First-principles data

At the DFT (r2SCAN) level, orthorhombic AuAc$_4$NaO$_8$ [Cmmm] shows an average atomic basin volume of sodium from Bader analysis of 8.7 Å³, an average atomic basin volume of gold from Bader analysis of 18.9 Å³, an average atomic basin volume of actinium from Bader analysis of 21.7 Å³ and an average atomic basin volume of oxygen from Bader analysis of 14.8 Å³.
According to DFT (r2SCAN), Cu2InAlSe4 [I-4] has an average atomic basin volume of copper from Bader analysis of 15.5 Å³, an average atomic basin volume of indium from Bader analysis of 20.7 Å³, an average atomic basin volume of aluminum from Bader analysis of 6.6 Å³ and an average atomic basin volume of selenium from Bader analysis of 31.5 Å³.
At the DFT (r2SCAN) level, triclinic Sn$_4$Na$_8$O$_{11}$ [P1] shows an average atomic basin volume of sodium from Bader analysis of 8.1 Å³, an average atomic basin volume of tin from Bader analysis of 13.7 Å³ and an average atomic basin volume of oxygen from Bader analysis of 15.5 Å³.
At the DFT (r2SCAN) level, tetragonal Ir$_2$MgB$_2$ [I4/mmm] shows an average atomic basin volume of magnesium from Bader analysis of 5.2 Å³, an average atomic basin volume of iridium from Bader analysis of 19.0 Å³ and an average atomic basin volume of boron from Bader analysis of 8.2 Å³.
At the DFT (r2SCAN) level, tetragonal NbHf$_5$Si$_4$ [P4/m] shows an average atomic basin volume of hafnium from Bader analysis of 15.3 Å³, an average atomic basin volume of niobium from Bader analysis of 18.4 Å³ and an average atomic basin volume of silicon from Bader analysis of 20.2 Å³.
According to DFT (r2SCAN), orthorhombic ZrLiKO$_3$ [Cmcm] has an average atomic basin volume of potassium from Bader analysis of 19.1 Å³, an average atomic basin volume of lithium from Bader analysis of 2.6 Å³, an average atomic basin volume of zirconium from Bader analysis of 10.4 Å³ and an average atomic basin volume of oxygen from Bader analysis of 16.4 Å³.
According to DFT (r2SCAN), ScCoSi2 [Immm] has an average atomic basin volume of scandium from Bader analysis of 10.6 Å³, an average atomic basin volume of cobalt from Bader analysis of 15.1 Å³ and an average atomic basin volume of silicon from Bader analysis of 16.2 Å³.
At the r²SCAN+rVV10 level, monoclinic CrFeSe$_4$ [C2/m] shows an average atomic basin volume of iron from Bader analysis of 10.2 Å³, an average atomic basin volume of chromium from Bader analysis of 10.1 Å³ and an average atomic basin volume of selenium from Bader analysis of 25.0 Å³.
According to DFT (r2SCAN), orthorhombic AlRhTm [Pnma] has an average atomic basin volume of thulium from Bader analysis of 15.3 Å³, an average atomic basin volume of rhodium from Bader analysis of 29.6 Å³ and an average atomic basin volume of aluminum from Bader analysis of 10.2 Å³.
At the DFT (r2SCAN) level, PaPt5 [F-43m] shows an average atomic basin volume of protactinium from Bader analysis of 17.9 Å³ and an average atomic basin volume of platinum from Bader analysis of 17.2 Å³.
According to r²SCAN+rVV10, monoclinic C$_3$H$_{12}$BN [P2$_1$/c] has an average atomic basin volume of carbon from Bader analysis of 8.8 Å³, an average atomic basin volume of hydrogen from Bader analysis of 7.6 Å³, an average atomic basin volume of boron from Bader analysis of 3.2 Å³ and an average atomic basin volume of nitrogen from Bader analysis of 11.6 Å³.
At the DFT (r2SCAN) level, orthorhombic AlFeMn [Pnma] shows an average atomic basin volume of manganese from Bader analysis of 13.2 Å³, an average atomic basin volume of iron from Bader analysis of 17.1 Å³ and an average atomic basin volume of aluminum from Bader analysis of 8.7 Å³.